crystal  space group  system  theory  remark  result
LaNiN  P42/mmc  -  DFT-PBEsol  -  elastic stiffness c33 198.7 GPa; elastic stiffness c44 39.00 GPa; isotropic Poisson ratio (VRH) 0.344
BaAuGa2  -  (001) film, about 14 Å thick (on the ordered crystal's own axes), with In for the outermost Ga  DFT-PBEsol  -  workfunction 3.75 eV
Bi$_2$BrClO$_2$  -  neutral bromine-site vacancy (VBr) in a sheet, -2% equibiaxial in-plane strain on a 24-atom cell, with the pure elements as reservoirs  MS2  doubtful: it includes the strain energy of another functional's geometry  E$_f$ 2.95 eV
Ti-Cu-Al compound TiCu$_2$Al  P6$_3$/mmc  iron substituting for copper (FeCu), 1 out of 16  DFT-PBEsol  -  substitution energy -0.16 eV